Calculated properties

cubic yttrium sesquioxide, Co at an interstitial site; DD-RSH-CAM (remark: a lower state may be missing; less sure for a partly filled d or f shell; a charge may not be stable; the carriers may be the host's own; the host's gap may be too wide; this method missed its lab check); ε(+3/+4) − Ev: 0.70 eV; Ec − ε(+3/+4): 6.38 eV
monoclinic ZrO2 (space group P21/c), Zn on Zr's site, net spin 2 μB at charge +2 and 1 μB at charge +1; DFT-HSE06 (remark: the same atoms are lower as another defect; one charge is never the lowest (negative U); the host itself traps this carrier about as well); ε(+1/+2) − Ev: 0.66 eV; Ec − ε(+1/+2): 4.63 eV
ordered Ga₀.₇₅Al₀.₂₅P (space group P4̄3m, No. 215), Co substitutional on Ga, ordered alloy; r2SCAN with HSE06 band edges (remark: less sure for a partly filled d or f shell; a charge may not be stable; this method missed its lab check); ε(-2/-1) − Ev: 2.15 eV; Ec − ε(-2/-1): 0.14 eV
Ag-for-N substitution in a suspended h-BN monolayer; rev-vdW-DF2 (remark: the electrons may not be bound; such values missed their lab check); acceptor ionization energy (-1/0): 4.28 eV; vacuum-aligned ε(0/-1): -1.69 eV
4H-SiC (space group P63mc), N on C's site next to P on C's site, in its lowest form at each charge; DFT-HSE06 (remark: its two charges lie on unlike sites or axes; not checked against measurements); ε(0/+1) − Ev: 2.65 eV; ∂(ε(+1/0) − E_VBM)/∂P: 6 meV/GPa; pressure coefficient of the depth of the (+1/0) charge transition level below the conduction band edge: -4 meV/GPa
B4 zinc monoxide, Bi substitutional on Zn, total magnetic moment 1 μB for q = +2 and 0 μB for q = +1; DFT-HSE06; ε(+1/+2) − Ev: 0.40 eV; Ec − ε(+1/+2): 2.14 eV
rutile magnesium difluoride (space group P4₂/mnm, No. 136), Se substitutional on F; DFT-HSE06 (remark: the host's gap may be too narrow; not checked against measurements); ε(+2/+3) − Ev: 2.87 eV; Ec − ε(+2/+3): 6.59 eV; ε(+1/+2) − Ev: 3.24 eV; Ec − ε(+1/+2): 6.23 eV; ε(0/+1) − Ev: 3.83 eV; donor ionization energy (0/+1): 5.64 eV
ordered Hf₀.₅Zr₀.₅O₂ (space group P1̄, No. 2), Co substitutional on Hf, ordered alloy; r2SCAN with HSE06 band edges (remark: less sure for a partly filled d or f shell; the host's gap may be too narrow; this method missed its lab check); ε(0/+1) − Ev: 0.87 eV; donor ionization energy (0/+1): 4.51 eV; acceptor ionization energy (-1/0): 1.39 eV; Ec − ε(-1/0): 3.99 eV; ε(-2/-1) − Ev: 2.37 eV; Ec − ε(-2/-1): 3.01 eV
monoclinic gallium sesquioxide, Be substitutional on Ga, at the Ga site with 4 O neighbors (average distance 1.84 Å), spin moment 2 μB in the +1 charge state and 1 μB in the 0 charge state; HISS (remark: the same atoms are lower as another defect; this method missed its lab check); ε(0/+1) − Ev: 1.12 eV; donor ionization energy (0/+1): 4.27 eV
Pb2ZrTiO6 (space group R3m), Rh on Ti's site; r2SCAN with HSE06 band edges (remark: less sure for a partly filled d or f shell; the carriers may be the host's own; a charge may not be stable; the host's gap is unsure); ε(-3/-1) − Ev: 3.43 eV; Ec − ε(-3/-1): 0.45 eV
β-Si3N4 (space group P63/m), Hf on Si's site next to Si on N's site, in its lowest form at each charge; DFT-r2SCAN (remark: the pair may not be bound; not checked against measurements); ε(-2/-1) − Ev: 4.00 eV; ∂(ε(-1/-2) − E_VBM)/∂P: 2 meV/GPa; pressure coefficient of the depth of the (-1/-2) charge transition level below the conduction band edge: 12 meV/GPa
ordered Mg₀.₇₅Cd₀.₂₅Te (space group P4̄3m, No. 215), Cr substitutional on Mg, ordered alloy; r2SCAN+rVV10 with HSE06 band edges (remark: spin-orbit coupling matters here, and is left out; less sure for a partly filled d or f shell; the host's gap may be too narrow; this method missed its lab check); ε(0/+1) − Ev: 0.73 eV; donor ionization energy (0/+1): 2.02 eV; acceptor ionization energy (-1/0): 1.88 eV; Ec − ε(-1/0): 0.87 eV
alpha-gallium mononitride, Cd substitutional on Ga complexed with a Fe substitutional on Ga, lowest-energy structure taken separately for each charge; DD-r2SCAN (remark: the spin is unsure; its two charges lie on unlike sites or axes; not checked against measurements); ε(0/+1) − Ev: 0.29 eV; ∂(ε(+1/0) − E_VBM)/∂P: -3 meV/GPa; pressure coefficient of the depth of the (+1/0) charge transition level below the conduction band edge: 40 meV/GPa
cubic aluminium arsenide, Si substitutional on Al complexed with a vacant Al site, lowest-energy structure taken separately for each charge; DFT-r2SCAN (remark: not checked against measurements); ε(-2/-1) − Ev: 0.93 eV; ∂(ε(-1/-2) − E_VBM)/∂P: -3 meV/GPa; pressure coefficient of the depth of the (-1/-2) charge transition level below the conduction band edge: -17 meV/GPa
ordered Mg₀.₁₂₅Zn₀.₈₇₅Se (space group F4̄3m, No. 216), La substitutional on Zn, alloy with ordered site occupancy, 4b crystallographic site with 4 adjacent selenium atoms, 2.47 Å away on average; DD-RSH-CAM + a hydrogenic model with r2SCAN's band mass (remark: less sure for a partly filled d or f shell; this method missed its lab check); ε(0/+1) − Ev: 3.18 eV; donor ionization energy (0/+1): 0.02 eV
ferroelectric LiNbO3 (space group R3c), Ag on Nb's site; r2SCAN with HSE06 band edges (remark: less sure for a partly filled d or f shell; a charge may not be stable; the host's gap is unsure); acceptor ionization energy (-1/0): 1.86 eV; Ec − ε(-1/0): 3.17 eV; ε(-2/-1) − Ev: 2.07 eV; Ec − ε(-2/-1): 2.96 eV